First-principles data

compound & symmetry & system & functional & remark & result \\
\hline
LaSc$_3$S$_6$ & No. 11 & at 600 K & r2SCAN & - & median speed (heat carriers along the worst direction) 1.8 km/s; median lifetime (heat carriers along the worst direction) 4.5 ps \\
Mg$_2$ZnN$_2$ & No. 12 & hole carriers & r2SCAN+SOC & The undoped crystal's own electrons and holes change the coefficient by 10 μV/K or more up to 10¹⁹ per cm³ at 900 K, and the second set's often at heavier doping and lower temperature too. Those values hang on the gap, and on giving electrons and holes the same relaxation time. r2SCAN usually makes a gap too narrow. HSE06 gives these bands a gap of 1.71 eV & Seebeck coefficient at 300 K (doping 1e+18 per cm³) 762 μV/K; Seebeck coefficient at 300 K (doping 1e+19 per cm³) 564 μV/K; Seebeck coefficient at 300 K (doping 1e+20 per cm³) 366 μV/K; Seebeck coefficient at 300 K (doping 1e+21 per cm³) 176 μV/K \\
ordered In$_{0.5}$Al$_{0.5}$Sb & No. 122 & - & r2SCAN+SOC & The undoped crystal's own electrons and holes change the coefficient by 10 μV/K or more up to 10¹⁸ per cm³ at 900 K, and the second set's often at heavier doping and lower temperature too. Those values hang on the gap, and on giving electrons and holes the same relaxation time. r2SCAN usually makes a gap too narrow. HSE06 gives these bands a gap of 1.15 eV & undoped carriers of each sign (600 K) 2.6e+15 per cm³; undoped carriers of each sign (900 K) 1.3e+17 per cm³ \\
CuCdGaS3 & Cm & at 600 K & r2SCAN & - & median free path (heat carriers) 52 nm; median speed (heat carriers) 2.4 km/s; median lifetime (heat carriers) 20 ps \\